DFT results

[r2SCAN meta-GGA] Zr4Ir7Sn6 (space group Im-3m, no. 229): elastic constant C11 = 299 GPa, elastic constant C12 = 128 GPa, elastic constant C44 = 93.5 GPa
[r2SCAN meta-GGA] LaPt2Al4 (space group Pnma, no. 62): elastic constant C44 = 54.3 GPa, elastic constant C55 = 47.2 GPa, elastic constant C66 = 49.3 GPa
[r2SCAN meta-GGA] LaMg4Co (space group Pmma, no. 51): elastic constant C11 = 50.7 GPa, elastic constant C12 = 35.5 GPa, elastic constant C13 = 32.2 GPa, elastic constant C22 = 68.0 GPa, elastic constant C23 = 28.2 GPa, elastic constant C33 = 81.5 GPa
[r2SCAN meta-GGA] CeCoGa (space group C2/m, no. 12): elastic constant C44 = 58.7 GPa, elastic constant C55 = 45.7 GPa, elastic constant C66 = 62.4 GPa, elastic constant C15 = 16.1 GPa, elastic constant C25 = 9.1 GPa, elastic constant C35 = -42.2 GPa
[r2SCAN meta-GGA] Sr3Zn4Si2 (space group C2/m, no. 12): elastic constant C11 = 82.9 GPa, elastic constant C12 = 28.7 GPa, elastic constant C13 = 26.3 GPa, elastic constant C22 = 111 GPa, elastic constant C23 = 29.4 GPa, elastic constant C33 = 92.0 GPa
[r2SCAN+rVV10] Y6Bi2AsTe3 (space group C2/m): elastic constant C11 = 133 GPa, elastic constant C12 = 23.4 GPa, elastic constant C13 = 27.6 GPa, elastic constant C22 = 117 GPa, elastic constant C23 = 60.0 GPa, elastic constant C33 = 110 GPa
[r2SCAN meta-GGA] Au5In2Ga2 (space group C2/m, no. 12) (remark: elastically unstable): elastic constant C11 = 86.5 GPa, elastic constant C12 = 74.2 GPa, elastic constant C13 = 79.7 GPa, elastic constant C22 = 82.0 GPa, elastic constant C23 = 80.2 GPa, elastic constant C33 = 119 GPa
[r2SCAN meta-GGA] Au6ZnGe2 (space group C2/m, no. 12): elastic constant C44 = 6.9 GPa, elastic constant C55 = 19.7 GPa, elastic constant C66 = 21.6 GPa, elastic constant C15 = -21.4 GPa, elastic constant C25 = -6.7 GPa, elastic constant C35 = -1.6 GPa
[r2SCAN+rVV10] UO2(O2)·4H2O (space group C2/c): elastic constant C11 = 60.0 GPa, elastic constant C12 = 20.0 GPa, elastic constant C13 = 21.2 GPa, elastic constant C22 = 29.9 GPa, elastic constant C23 = 19.0 GPa, elastic constant C33 = 80.2 GPa
[r2SCAN+rVV10] KLiCeS3 (space group P2_1/m, no. 11): elastic constant C46 = 6.2 GPa
[r2SCAN meta-GGA] dicobalt phosphide (Co2P) (space group Pm, no. 6): elastic constant C46 = -2.8 GPa
[r2SCAN meta-GGA] ErMn12 (space group I-4m2, no. 119): elastic constant C11 = 177 GPa, elastic constant C12 = -1.3 GPa, elastic constant C13 = 30.7 GPa, elastic constant C33 = 135 GPa, elastic constant C44 = 66.9 GPa, elastic constant C66 = 43.0 GPa
[r2SCAN meta-GGA] BaZn (space group Cmcm, no. 63): elastic constant C11 = 34.8 GPa, elastic constant C12 = 13.4 GPa, elastic constant C13 = 18.6 GPa, elastic constant C22 = 30.3 GPa, elastic constant C23 = 19.3 GPa, elastic constant C33 = 30.3 GPa
[r2SCAN+rVV10] C6H10 (space group P-1, no. 2): elastic constant C11 = 26.1 GPa, elastic constant C12 = 6.0 GPa, elastic constant C13 = 3.8 GPa, elastic constant C22 = 24.6 GPa, elastic constant C23 = 4.6 GPa, elastic constant C33 = 17.7 GPa
[r2SCAN meta-GGA] HfGa (space group Pbcm): elastic constant C44 = 88.5 GPa, elastic constant C55 = 77.2 GPa, elastic constant C66 = 88.0 GPa
[r2SCAN meta-GGA] Na4GeO4 (space group P-1): elastic constant C44 = 30.0 GPa, elastic constant C55 = 29.8 GPa, elastic constant C66 = 34.9 GPa, elastic constant C14 = 2.3 GPa, elastic constant C15 = 8.4 GPa, elastic constant C16 = -0.3 GPa
[r2SCAN meta-GGA] U2Ni2Sn (space group P4/mbm, no. 127): elastic constant C11 = 147 GPa, elastic constant C12 = 81.1 GPa, elastic constant C13 = 94.5 GPa, elastic constant C33 = 153 GPa, elastic constant C44 = 46.4 GPa, elastic constant C66 = 53.6 GPa
[r2SCAN meta-GGA] Fe3Si4 (space group C2/m, no. 12): elastic constant C44 = 106 GPa, elastic constant C55 = 95.5 GPa, elastic constant C66 = 76.2 GPa, elastic constant C15 = -25.0 GPa, elastic constant C25 = -2.3 GPa, elastic constant C35 = -12.8 GPa
[r2SCAN meta-GGA] Ca3Cu2Sn4 (space group C2/m, no. 12): elastic constant C11 = 74.6 GPa, elastic constant C12 = 48.6 GPa, elastic constant C13 = 31.0 GPa, elastic constant C22 = 100 GPa, elastic constant C23 = 20.6 GPa, elastic constant C33 = 110 GPa
[r2SCAN meta-GGA] Cu2InSeS2 (space group Cc, no. 9): elastic constant C11 = 115 GPa, elastic constant C12 = 57.1 GPa, elastic constant C13 = 50.9 GPa, elastic constant C22 = 111 GPa, elastic constant C23 = 54.0 GPa, elastic constant C33 = 116 GPa
[r2SCAN meta-GGA] PdTeO4 (space group P2_1/c, no. 14): elastic constant C44 = 108 GPa, elastic constant C55 = 85.4 GPa, elastic constant C66 = 111 GPa, elastic constant C15 = 26.6 GPa, elastic constant C25 = -21.7 GPa, elastic constant C35 = 37.4 GPa
[r2SCAN meta-GGA] lithium aluminum molybdate (LiAlMo2O8) (space group P-1, no. 2): elastic constant C45 = -4.3 GPa, elastic constant C46 = -6.9 GPa, elastic constant C56 = 3.6 GPa
[r2SCAN+U] Zr11VO24 (space group P1): elastic constant C44 = 75.3 GPa, elastic constant C55 = 103 GPa, elastic constant C66 = 96.4 GPa, elastic constant C14 = 8.2 GPa, elastic constant C15 = 15.2 GPa, elastic constant C16 = -20.9 GPa
[r2SCAN+rVV10] ZnInGaTe3S (space group P1, no. 1): elastic constant C45 = -0.8 GPa, elastic constant C46 = 1.0 GPa, elastic constant C56 = -0.8 GPa